First-principles data

compound & space group & system & experiment & method & heat of formation [eV atom⁻¹] \\
\hline
rhombohedral Li4Mg3O5 (lithium magnesium oxide) & #166 & - & - & r2SCAN & -2.45 \\
cubic LuOs2Ge (lutetium osmium germanide) & #225 & - & - & r2SCAN & 0.05 \\
hexagonal Zr2Al3Si (zirconium aluminum silicide) & #194 & - & - & r2SCAN & -0.54 \\
tetragonal C1 La1 Mo4 N4 & #123 & no spin & - & r2SCAN & -0.57 \\
cubic NaTl2MoF6 (sodium thallium molybdenum fluoride) & #225 & - & - & r2SCAN+U & -2.56 \\
monoclinic HgSnF8 (mercury tin fluoride) & #12 & - & - & optB86b-vdW & -1.70 \\
monoclinic Y4Cu3Al5 intermetallic & #12 & - & - & r2SCAN & -0.46 \\
orthorhombic Co2Pt intermetallic & #63 & - & - & PBE & -0.07 \\
monoclinic Sr2FeUO6 (strontium iron uranium oxide) & #14 & - & - & r2SCAN+U & -3.00 \\
monoclinic ScTaO4 (scandium tantalum oxide) & #7 & - & - & r2SCAN & -3.45 \\
triclinic (H3O)Cs2HSeO4(SeO4)·H2O & #1 & - & - & r2SCAN & -1.14 \\
LaB2O4Cl & P-1 & - & - & PBE & -2.71 \\
cubic CeRh intermetallic & #221 & - & - & PBE & -0.63 \\
rhombohedral Ba1 C2 O6 Zn1 & #167 & - & - & r2SCAN & -1.99 \\
orthorhombic SrCuO2 & - & - & - & r2SCAN & -1.94 \\
monoclinic SrReN3 (strontium rhenium nitride) & #15 & - & - & PBE & -0.53 \\
tetragonal TiCo2Ni intermetallic & #123 & - & - & r2SCAN & -0.27 \\
tetragonal Ca2 Eu2 O1 Sb2 & #139 & - & - & r2SCAN+rVV10 & -1.90 \\
monoclinic Cu2HgTe2 (copper mercury telluride) & #14 & - & - & r2SCAN & -0.07 \\
Zr6CoAs2 & P-62m & - & - & r2SCAN & -0.78 \\
orthorhombic Li2YNiAl2 intermetallic & #63 & - & - & PBE & -0.35 \\
delafossite AgTaN2 & #166 & - & - & r2SCAN & -0.62 \\
orthorhombic VCl2 (vanadium chloride) & #58 & - & VCl2 (P-3m1): formation enthalpy -108 kcal/mol (298 K) & r2SCAN+rVV10 & -1.73 \\
Ru3SnGeS2 & R-3m & - & - & r2SCAN & -0.21 \\